First-principles data

RuIrO<sub>4</sub> (space group Cmmm), -2.25% biaxial strain in the (100) plane / MACE-MPA-0 (machine-learned potential) / volume: 10.7 Å³ per atom
TiSi<sub>2</sub>O<sub>6</sub> (space group C222), at 3 GPa / rigid-ion Morse (force field) / volume: 15.1 Å³ per atom